amorphous indium gallium zinc oxide with an atomic ratio of In:Ga:Zn = 2:1:2, O atom (bonded to 1 In, 1 Ga and 2 Zn; 3.22 Å from the defect) at interstitial H (charge +1; as a hydroxyl; nearest metals Zn at 2.4 Å, Zn at 2.5 Å, Zn at 2.5 Å, In at 2.6 Å and In at 3.0 Å)
functional: HSE06 on r2SCAN geometries
remark: such values missed their lab check; a learned potential made the glass; includes a lasting rearrangement of the glass
quadrupole coupling C_Q of ¹⁷O: 1.89 MHz

O-terminated TiN(111) (1 ML of O on the sites of the next N layer, with H on one third of the O atoms), F atom (bonded to Ti of the surface; accepting an H bond from O) of reacted ClF3 (split into Cl (on Ti), 2 × F (on Ti) and HF (with H from the slab, with no bond to the surface)), adsorbed at an areal density of 1.08/nm²
functional: RPBE ΔSCF on r2SCAN+rVV10 geometries
remark: not checked against measurements; an idealized termination; other products may be lower
core-level F 1s binding-energy shift (relative to F bonded to Cl in gaseous ClF3, a mean over 3 such atoms, after adding the adsorbate-free surface's work function): -5.21 eV

gaseous Ni(OH)(dmap), name: (1-dimethylamino-2-propoxo)(hydroxo)nickel
functional: binary-encounter-Bethe (BEB) theory on Hartree-Fock orbitals with an ωB97M-V threshold
remark: not checked against measurements; its ionization threshold is unsure
total electron-impact ionization cross section at 70 eV: 19.3 Å²
total electron-impact ionization cross section at 100 eV: 19.7 Å²
total electron-impact ionization cross section at 200 eV: 16.8 Å²
total electron-impact ionization cross section at 500 eV: 10.6 Å²
total electron-impact ionization cross section at 1000 eV: 6.60 Å²

reaction SiH3N(C(CH3)(NCH3))(CH3)* ⟶ SiH2N(C(CH3)(NCH3))(CH3)* + H* on a NiSi(010) slab terminated by Ni and Si (cell axes ordered b < a < c)
functional: optB88-vdW//rev-vdW-DF2
remark: not checked against measurements
reaction energy (each species adsorbed separately): -0.92 eV

gaseous Co(SiCl3)(CO)4, name: tetracarbonyl(trichlorosilyl)cobalt
functional: binary-encounter-Bethe (BEB) theory on Hartree-Fock orbitals with an ωB97M-V threshold
remark: not checked against measurements; its ionization threshold is unsure
total electron-impact ionization cross section at 10 eV: 0.140 Å²
total electron-impact ionization cross section at 12 eV: 0.578 Å²

Hf(NH3)F2* dissociation into HfF2* and NH3* on the Hf/N-terminated HfN(100) surface
functional: rev-vdW-DF2
remark: this method puts whole depositions too far uphill
reaction energy (each species adsorbed separately): 0.04 eV

(111) facet of Y2O3 in the bixbyite structure, hydroxylated to 3.1 bridging OH per nm², surface Y atom (bonded to 6 O, and to O of the adsorbate; 1.5 Å below the adsorbate-free surface's top heavy atom; one of 2 alike) beside reacted HCOOH (split into CHO2 (on Y) and H (on O)), adsorbed at an areal density of 0.52/nm²
functional: r2SCAN ΔSCF on r2SCAN+rVV10 geometries
remark: its lab check passed, but had no case like this; its calibration, in a metal, may not carry over; other products may be lower; less sure for a transition metal in a compound
core-level Y 3d5/2 binding energy (from the vacuum level of the adsorbate-free surface, calibrated to one measured line): 160.45 eV

SiGe (F-43m) with Zn replacing 1.56% of the Si atoms (3.7×10²⁰ cm⁻³), long-range-ordered alloy, regularly spaced neutral dopants, constrained to the pristine r2SCAN cell, no SO coupling
functional: TASK on r2SCAN geometries
remark: not checked against measurements
energy of the conduction valley at L relative to the band edge (undoped host): 0.541 eV
change on doping in the energy of the conduction valley at L relative to the band edge: -0.009 eV

cubic GaSb (F-43m, cubic), biaxial tension, εxx = εyy, σzz = 0, z ⊥ (100)
functional: DFT (r2SCAN)
distance between the Ga-Sb neighbours that the load stretches most (at 0% biaxial strain): 2.657 Å
distance between the Ga-Sb neighbours that the load stretches most (at 0.8% biaxial strain): 2.665 Å
distance between the Ga-Sb neighbours that the load stretches most (at 2% biaxial strain): 2.677 Å
distance between the Ga-Sb neighbours that the load stretches most (at 4% biaxial strain): 2.698 Å
distance between the Ga-Sb neighbours that the load stretches most (at 6% biaxial strain): 2.719 Å
distance between the Ga-Sb neighbours that the load stretches most (at 8% biaxial strain): 2.741 Å

amorphous indium-gallium oxide (1:2 In:Ga), O atom (bonded to 1 In and 2 Ga; 3.35 Å from the defect) at interstitial H (charge +1; as a hydroxyl; nearest metals Ga at 2.4 Å, In at 2.8 Å, Ga at 2.8 Å, In at 3.0 Å and Ga at 3.1 Å)
functional: DFT (r2SCAN)
remark: such values missed their lab check; a learned potential made the glass
quadrupole coupling C_Q of ¹⁷O: 5.12 MHz
field-gradient asymmetry η: 0.41

clean Al(110) surface after addition of 2.2 Br/nm², recoil ejection of AlBr from the surface, AlBr group with 7 Al–Al bonds to the solid and its Al at 2.31 Å below the outermost atom, launched as a whole with 2.786 eV along the outward normal, 0.90 nm² surface cell, T = 0 K, single trajectory
functional: r2SCAN molecular dynamics
largest displacement in the slab (as the AlBr comes clear): 0.18 Å

amorphous In-Ga oxide (In:Ga = 2:1), O atom (bonded to 3 In and 1 Ga; 3.83 Å from the defect) at an O vacancy (charge +2; the missing O was bonded to 3 In; nearest metals In at 2.3 Å, In at 2.6 Å, Ga at 2.9 Å, In at 3.3 Å and Ga at 3.4 Å)
functional: DFT (r2SCAN)
remark: such values missed their lab check; a learned potential made the glass; the sign means little, as η is near 1
quadrupole coupling C_Q of ¹⁷O: -2.24 MHz
field-gradient asymmetry η: 0.95

diamond cubic Si (Fd-3m), B on Si's site next to Te on Si's site, net spin 0 μB at charge +1 and 1 μB at charge 0
functional: HISS
remark: depends on the cell's size; such values missed their lab check
vertical emission energy if radiative (electron capture at charge +1): 0.06 eV
vertical photoionization energy (electron release from charge 0): 0.10 eV
vertical emission energy if radiative (hole capture at charge 0): 1.32 eV
vertical photoionization energy (hole release from charge +1): 1.36 eV

beta-Ga2O3, potassium-for-gallium substitution, 6-coordinate Ga site, mean Ga–O bond length 2.00 Å, spin-only moments 0 μB (charge 0) and 1 μB (charge -1)
functional: DD-r2SCAN
remark: a lower electronic state was found; one charge is never the lowest (negative U); one vibration describes it poorly; such values missed their lab check
Huang Rhys factor (charge 0, from the geometry of charge -1): 38
effective phonon energy (charge 0, along the 0/-1 configuration coordinate): 79 meV
effective phonon energy (charge -1, along the 0/-1 configuration coordinate): 36 meV

subsurface interstitial F under the ferromagnetic Co(0001) surface, the most weakly bound atom of an adsorbed layer of 10.5 F atoms/nm² (5 per cell), with the others left on the surface, most stable site 2.15 to 4.3 Å deep
functional: rev-vdW-DF2
remark: this method missed its lab check on pure metals; metastable, as a structure with a displaced host atom lies lower; reference state: metastable, as a structure with another adatom moved lies lower
energy relative to F on the surface: 4.20 eV

ferroelectric orthorhombic HfO2, silicon-for-hafnium substitution next to a titanium-for-hafnium substitution, ground-state configuration in each charge state
functional: hybrid DFT (HSE06)
remark: the supercell may bias an open shell's anisotropy; not checked against measurements
lowest principal value of the elastic dipole (positive if it expands the crystal) (charge -1, Fermi level at the valence band top): -15.3 eV
middle principal value of the elastic dipole (positive if it expands the crystal) (charge -1, Fermi level at the valence band top): -10.1 eV
highest principal value of the elastic dipole (positive if it expands the crystal) (charge -1, Fermi level at the valence band top): 5.3 eV

gaseous Y(SiHCl2)Cl2
functional: ωB97X-D3(BJ)
remark: a species has a lower isomer
dipole moment: 1.78 D

amorphous indium gallium zinc oxide with an atomic ratio of In:Ga:Zn = 2:1:3, O atom (bonded to 2 In and 1 Ga; 3.54 Å from the defect) at interstitial H (charge +1; as a hydroxyl; nearest metals Zn at 2.4 Å, In at 2.5 Å, Zn at 2.7 Å, In at 2.7 Å and Ga at 3.0 Å)
functional: DFT (r2SCAN)
remark: such values missed their lab check; a learned potential made the glass; includes a lasting rearrangement of the glass
quadrupole coupling C_Q of ¹⁷O: 5.31 MHz
field-gradient asymmetry η: 0.41

gaseous SiOI2, name: diiodooxosilicon
functional: G0W0@ωB97X-D3(BJ)//ωB97X-D3(BJ)
remark: not checked against measurements
binding energy of occupied level 10 (counted from the highest, with levels of like energy grouped): 22.1 eV
binding energy of occupied level 11 (counted from the highest, with levels of like energy grouped): 22.8 eV
binding energy of occupied level 12 (counted from the highest, with levels of like energy grouped): 28.7 eV

Sb_5 cluster supported on a MoTe2 monolayer, most stable 3D or vertical isomer
functional: r2SCAN+rVV10
shortest Sb-Sb distance within the cluster: 2.82 Å
shortest distance to a surface Te atom: 3.59 Å
net Bader charge on the cluster: 0.08 e
net Hirshfeld spin moment on the cluster: 0.8 μB
adhesion energy against the free cluster frozen in this shape (positive if bound): 0.85 eV

Ga dangling bond with three N back-bonds plus an added O atom near the interface between Al2O3 and Al0.25Ga0.75N(0001), distance from interface 1 0.8 Å, within Al0.25Ga0.75N, (0001) Ga-face in contact with Al2O3
functional: hybrid DFT (HSE06)
remark: one site in one model; the site was built around H, so may be tight; a lower structure may be missing; the passivant also bonds to other atoms; not checked against measurements
passivation reaction energy (negative if exothermic) exchanging atoms with O2 molecules (Fermi level at mid-gap of Al0.25Ga0.75N): -1.04 eV
passivation reaction energy (negative if exothermic) from H2O, releasing H2 (Fermi level at mid-gap of Al0.25Ga0.75N): 1.58 eV

amorphous indium gallium zinc oxide with an atomic ratio of In:Ga:Zn = 1:3:6, O atom (neighbours Zn at 1.86 Å (which has 3 O), Ga at 1.86 Å (4 O), Zn at 1.95 Å (4 O); 2.97 Å from the defect) at an O vacancy holding one H (charge +1; as H on metal; the missing O was bonded to 4 Zn; nearest metals Zn at 1.8 Å, Zn at 2.1 Å, Zn at 2.7 Å, Zn at 2.8 Å and Ga at 3.5 Å)
functional: LAK ΔSCF on r2SCAN geometries
remark: not checked against measurements; a learned potential made the glass; without the cell's charged background, about 0.2 eV higher per unit of positive charge
core-level O 1s binding-energy shift (relative to its element's mean in the defect-free film): 0.23 eV

gaseous IrI4, name: iridium tetraiodide
functional: binary-encounter-Bethe (BEB) theory on G0W0 levels//ωB97X-D3(BJ)
remark: not checked against measurements
total electron-impact ionization cross section at 10 eV: 1.02 Å²
total electron-impact ionization cross section at 12 eV: 3.99 Å²
total electron-impact ionization cross section at 15 eV: 9.54 Å²
total electron-impact ionization cross section at 20 eV: 16.6 Å²
total electron-impact ionization cross section at 30 eV: 24.6 Å²
total electron-impact ionization cross section at 50 eV: 28.9 Å²

(0001) LaF3, reaction La(OiPr)2* + F* + iPrOH(g) → La(OiPr)3* + HF(g) at a top La atom (originally bonded to 9 F), cell area 1.33 nm²
functional: RPBE//r2SCAN+rVV10
remark: not checked against measurements
reaction energy of the ligand's uptake: 1.22 eV

wurtzite GaN (P63mc), Ca on Ga's site next to Sc on Ga's site, charge 0, spin 1/2, about C1 symmetry, nucleus: N with 4 Ga at 1.92 to 1.96 Å, 2.88 Å from the atom with the most spin
functional: r2SCAN on HSE06 geometries
remark: in a test radical the isotropic part was over 25% off the all-electron value
isotropic ¹⁴N hyperfine coupling a: 4.94 MHz
axial ¹⁴N hyperfine coupling b (A∥ = a + 2b): 3.83 MHz

Si dangling bond backed by two Si and one Ge near the SiO2/Si0.5Ge0.5(001) interface, with the Si0.5Ge0.5 strained to Si, 0.8 Å into the Si0.5Ge0.5 from interface 2, total charge +1, reaction: Si-H + H in a bond of the channel → bare Si + H2
functional: r2SCAN + harmonic transition-state theory
remark: one path at one site in one model; only H's modes are counted; no tunnelling; the same calculation in HSE06 missed its lab check
kinetic isotope effect on the reverse rate, hydrogen over deuterium (at 125 °C): 2.5
kinetic isotope effect on the reverse rate, hydrogen over deuterium (at 400 °C): 2.2

Ru (P63/mmc), F-S pair (F off-centre on a vacant Ru site and S on Ru's site), 96-site supercell, 3.62 Å apart, on lattice sites 3.79 Å apart, sharing no host neighbours, F beside 3 Ru
functional: DFT (r2SCAN)
shortest S-Ru distance: 2.34 Å
displacement of S off the lattice site: 0.61 Å

the aqueous cleavage of the Ge-Ge bond of Ge(GeH3)(OH)F-GeH3 (a cluster model of germanium) by HF, 3 further explicit waters, etchant at 1 mol/L, an alternative to the lowest path found, associative path
functional: ωB97M-V/C-PCM//B3LYP-D4
remark: this method missed its lab check; ωB97M-V's barriers for Ge and SiGe are far above those from measured etch rates
Gibbs energy barrier at 25 °C (largest rise from the reactants or any minimum reached first): 148.6 kJ/mol

gaseous AgC17H34O2P, the monomer of Ag2(thd)2(PEt3)2, from the crystal with space group P-1, 2 formula units per primitive cell
functional: rev-vdW-DF2
lowest harmonic wavenumber: 9 cm-1

short-circuited Mo(110)/Pca2_1-ZrO2(001)/Mo(110) heterostructure, 8 cation planes thick, bcc Mo strained to fit the film, abrupt single-domain model, polarization counted from cubic fluorite, with 1 O added for each outermost cation at its top interface, polarized away from the top interface, planes counted from the interface that the polarization points away from
functional: r2SCAN+rVV10
remark: not checked against measurements
mean cation Bader charge in cation plane 7: 2.67 e
mean cation Bader charge in cation plane 8: 2.26 e

tetragonal NbAl3 (I4/mmm, tetragonal), P bound to the Nb vacancy, P at a site neighboring 8 Al
functional: PBEsol on rescaled r2SCAN geometries
remark: not checked against measurements
binding energy of interstitial P to the vacancy (positive if they attract, without zero-point energy): 3.73 eV
binding energy of interstitial P to the vacancy (positive if they attract, with zero-point energy from r2SCAN): 3.74 eV

a P vacancy near the interface of Al2O3 on In-terminated InP(001), 4.9 Å into the InP from interface 2, the lower cation-terminated (001) face of InP against Al2O3, at a site bonded to 4 In
functional: DFT (r2SCAN)
remark: one site in one model; the same calculation in HSE06 missed its lab check
transition level above valence band of InP (+3/+1): 0.01 eV
transition level above valence band of InP (+1/-1): 0.74 eV